Simulation summary

The (100) facet of Cu (Fm$\bar{3}$m, #225) (Cu-terminated, with Cu beneath) was studied in r2SCAN, where its shift of the outer Cu atoms toward the vacuum, relative to the slab midplane equals -0.03 angstrom.

Within r2SCAN, the (100) facet of Cr$_{3}$CAs (Cmcm, #63) (Cr$_{3}$CAs-terminated, with Cr$_{3}$CAs beneath) is found to have a shift of the outer Cr atoms toward the vacuum, relative to the slab midplane of -0.14 angstrom, a shift of the outer C atoms toward the vacuum, relative to the slab midplane of -0.19 angstrom and a shift of the outer As atoms toward the vacuum, relative to the slab midplane of 0.18 angstrom.

The (010) facet of Zr$_{4}$N (Cmce, #64) (Zr-terminated, with Zr and N beneath) was studied in r2SCAN, where its shift of the outer Zr atoms toward the vacuum, relative to the slab midplane equals -0.09 angstrom.

Within r2SCAN, the (110) facet of BaAl$_{4}$S$_{7}$ (Pmn2$_{1}$, #31) (S-terminated, with Ba beneath) is found to have a shift of the outer S atoms toward the vacuum, relative to the slab midplane of 0.18 angstrom.